Simulation summary

## ordered Cs0.5K0.5AlPb in P4mm
PBEsol results
C44: 5.80 GPa
polycrystalline Poisson's ratio ν (Hill average): 0.262
longitudinal sound speed in the polycrystalline material: 2.240 km/s
isotropic aggregate V_S: 1.272 km/s
Debye temperature Θ_D from the average sound velocity: 130.4 K

## Lu2CN2O2 in P63/mmc
SevenNet-l3i5 (machine-learned potential) results
C44: 20.22 GPa
polycrystalline Poisson's ratio ν (Hill average): 0.375

## Ag2Zn3Al in R-3m
PET-MAD-S 1.6 (machine-learned potential) results
C44: 34.69 GPa
polycrystalline Poisson's ratio ν (Hill average): 0.324
longitudinal sound speed in the polycrystalline material: 4.242 km/s
isotropic aggregate V_S: 2.166 km/s
Debye temperature Θ_D from the average sound velocity: 290.5 K

## Cs2AsOF5 in I4mm
MACE-MPA-0 (machine-learned potential) results
C44: 4.80 GPa
polycrystalline Poisson's ratio ν (Hill average): 0.379
longitudinal sound speed in the polycrystalline material: 2.337 km/s
isotropic aggregate V_S: 1.032 km/s
Debye temperature Θ_D from the average sound velocity: 123.5 K

## LiHfIrSi in F-43m
PBEsol results
C44: 112.8 GPa
polycrystalline Poisson's ratio ν (Hill average): 0.296
longitudinal sound speed in the polycrystalline material: 4.978 km/s
isotropic aggregate V_S: 2.678 km/s
Debye temperature Θ_D from the average sound velocity: 365.8 K

## HfNiCuIn in F-43m
PBEsol results
C44: 86.71 GPa
polycrystalline Poisson's ratio ν (Hill average): 0.329
longitudinal sound speed in the polycrystalline material: 4.508 km/s
isotropic aggregate V_S: 2.276 km/s
Debye temperature Θ_D from the average sound velocity: 306.2 K

## LaSH in P63/mmc
PET-OMat-S (machine-learned potential) results
C44: 51.37 GPa
polycrystalline Poisson's ratio ν (Hill average): 0.235
longitudinal sound speed in the polycrystalline material: 5.254 km/s
isotropic aggregate V_S: 3.093 km/s
Debye temperature Θ_D from the average sound velocity: 389.2 K

## HfRu2Ge in P4/mmm
PET-OMAD-S (machine-learned potential) results
C44: 104.5 GPa
polycrystalline Poisson's ratio ν (Hill average): 0.283
longitudinal sound speed in the polycrystalline material: 5.357 km/s
isotropic aggregate V_S: 2.945 km/s
Debye temperature Θ_D from the average sound velocity: 398.0 K

## MgCuNiAl in F-43m
PBEsol results
C44: 89.51 GPa
Drude ħω_p (rms average over x, y and z): 7.421 eV
bulk resistivity × MFP, directional mean: 7.925 10⁻¹⁶ Ω m²
polycrystalline Poisson's ratio ν (Hill average): 0.293
longitudinal sound speed in the polycrystalline material: 5.958 km/s
isotropic aggregate V_S: 3.222 km/s

## Ga2GeTe in I-42d
PET-OMat-S (machine-learned potential) results
C44: 33.62 GPa
polycrystalline Poisson's ratio ν (Hill average): 0.236
longitudinal sound speed in the polycrystalline material: 3.862 km/s
isotropic aggregate V_S: 2.270 km/s
Debye temperature Θ_D from the average sound velocity: 247.3 K

## La2ScSnN in P4/mmm
PBEsol results
C44: 58.00 GPa
Drude ħω_p (rms average over x, y and z): 3.302 eV
basal-plane Drude plasma energy ħω_p: 3.113 eV
bare c-axis plasma frequency ω_p,c: 3.651 eV
bulk resistivity × MFP, directional mean: 14.28 10⁻¹⁶ Ω m²
basal-plane resistivity scaling figure of merit (ρ_0λ): 15.22 10⁻¹⁶ Ω m²

## NaLaAuP in F-43m
PBEsol results
C44: 19.03 GPa
polycrystalline Poisson's ratio ν (Hill average): 0.332
longitudinal sound speed in the polycrystalline material: 3.659 km/s
isotropic aggregate V_S: 1.837 km/s
Debye temperature Θ_D from the average sound velocity: 218.0 K

## Au5Ni in P4/mmm
EAM (force field) results
C44: 48.10 GPa
polycrystalline Poisson's ratio ν (Hill average): 0.408
longitudinal sound speed in the polycrystalline material: 3.349 km/s
isotropic aggregate V_S: 1.320 km/s
Debye temperature Θ_D from the average sound velocity: 176.8 K

## ordered HgSn0.5Ge0.5P2 in I-4
PET-OMat-S (machine-learned potential) results
C44: 40.06 GPa
polycrystalline Poisson's ratio ν (Hill average): 0.282
longitudinal sound speed in the polycrystalline material: 4.048 km/s
isotropic aggregate V_S: 2.229 km/s
Debye temperature Θ_D from the average sound velocity: 253.7 K

## MgZrIrIn in F-43m
LDA results
C44: 102.4 GPa
polycrystalline Poisson's ratio ν (Hill average): 0.339

## NbRuRhAl in I-4m2
SevenNet-l3i5 (machine-learned potential) results
C44: 90.87 GPa
polycrystalline Poisson's ratio ν (Hill average): 0.397
longitudinal sound speed in the polycrystalline material: 5.699 km/s
isotropic aggregate V_S: 2.351 km/s
Debye temperature Θ_D from the average sound velocity: 320.6 K

## D03 Cu3Al
r2SCAN results
C44: 118.1 GPa
polycrystalline Poisson's ratio ν (Hill average): 0.367

## Al2B2P3Sb in R3m
PET-OMAD-S (machine-learned potential) results
C44: 43.35 GPa
polycrystalline Poisson's ratio ν (Hill average): 0.265
estimated Vickers hardness (empirical correlation): 8.155 GPa
longitudinal sound speed in the polycrystalline material: 7.000 km/s
isotropic aggregate V_S: 3.959 km/s
Debye temperature Θ_D from the average sound velocity: 505.0 K

## MgNbCuNi in F-43m
PBEsol results
C44: 80.86 GPa
Drude ħω_p (rms average over x, y and z): 2.349 eV
bulk resistivity × MFP, directional mean: 26.49 10⁻¹⁶ Ω m²
polycrystalline Poisson's ratio ν (Hill average): 0.323
longitudinal sound speed in the polycrystalline material: 5.679 km/s
isotropic aggregate V_S: 2.906 km/s

## TlGeSbCl6 in P312
PET-OMat-S (machine-learned potential) results
C44: 5.26 GPa
polycrystalline Poisson's ratio ν (Hill average): 0.356
longitudinal sound speed in the polycrystalline material: 2.461 km/s
isotropic aggregate V_S: 1.163 km/s
Debye temperature Θ_D from the average sound velocity: 120.9 K

## TaVSi2As2 in P4mm
PET-OMat-S (machine-learned potential) results
C44: 102.7 GPa
polycrystalline Poisson's ratio ν (Hill average): 0.215
longitudinal sound speed in the polycrystalline material: 6.123 km/s
isotropic aggregate V_S: 3.689 km/s
Debye temperature Θ_D from the average sound velocity: 488.1 K

## HfTiAu2 in P4mm
MACE-MPA-0 (machine-learned potential) results
C44: 94.13 GPa
polycrystalline Poisson's ratio ν (Hill average): 0.318
longitudinal sound speed in the polycrystalline material: 4.277 km/s
isotropic aggregate V_S: 2.210 km/s
Debye temperature Θ_D from the average sound velocity: 280.7 K

## Nb3TaMo4 in P4/mmm
PET-MAD-S 1.6 (machine-learned potential) results
C44: 52.60 GPa
polycrystalline Poisson's ratio ν (Hill average): 0.317
longitudinal sound speed in the polycrystalline material: 4.864 km/s
isotropic aggregate V_S: 2.516 km/s
Debye temperature Θ_D from the average sound velocity: 327.2 K

## ZrWNb2N4 in P3m1
MACE-MPA-0 (machine-learned potential) results
C44: 133.9 GPa
polycrystalline Poisson's ratio ν (Hill average): 0.304
longitudinal sound speed in the polycrystalline material: 6.934 km/s
isotropic aggregate V_S: 3.679 km/s
Debye temperature Θ_D from the average sound velocity: 549.5 K

## TaZn2Si in P4/mmm
PET-OMat-S (machine-learned potential) results
C44: 59.96 GPa
polycrystalline Poisson's ratio ν (Hill average): 0.334
longitudinal sound speed in the polycrystalline material: 4.574 km/s
isotropic aggregate V_S: 2.285 km/s
Debye temperature Θ_D from the average sound velocity: 309.7 K

## MgNi2Ga in P4/mmm
SevenNet-l3i5 (machine-learned potential) results
C44: 64.18 GPa
polycrystalline Poisson's ratio ν (Hill average): 0.343

## Cs2AgAuTe2 in P-6m2
N12 results
C44: 10.11 GPa
polycrystalline Poisson's ratio ν (Hill average): 0.265
longitudinal sound speed in the polycrystalline material: 2.658 km/s
isotropic aggregate V_S: 1.502 km/s
Debye temperature Θ_D from the average sound velocity: 149.2 K

## Sc2NbAlC in P4/mmm
MACE-MPA-0 (machine-learned potential) results
C44: 86.69 GPa
polycrystalline Poisson's ratio ν (Hill average): 0.205
longitudinal sound speed in the polycrystalline material: 6.955 km/s
isotropic aggregate V_S: 4.234 km/s
Debye temperature Θ_D from the average sound velocity: 539.3 K

## TlInSeI6 in I-4
PBEsol results
C44: -0.16 GPa

## IrRhHgGa in F-43m
PBEsol results
C44: 27.99 GPa
polycrystalline Poisson's ratio ν (Hill average): 0.429
longitudinal sound speed in the polycrystalline material: 4.021 km/s
isotropic aggregate V_S: 1.414 km/s
Debye temperature Θ_D from the average sound velocity: 193.3 K

## GeBi2S2Te2 in R3m
rVV10 results
C44: 23.92 GPa
polycrystalline Poisson's ratio ν (Hill average): 0.256

## KAlF2Cl2 in P4/mmm
PET-OMat-S (machine-learned potential) results
C44: 24.05 GPa
polycrystalline Poisson's ratio ν (Hill average): 0.243
longitudinal sound speed in the polycrystalline material: 6.042 km/s
isotropic aggregate V_S: 3.519 km/s
Debye temperature Θ_D from the average sound velocity: 436.4 K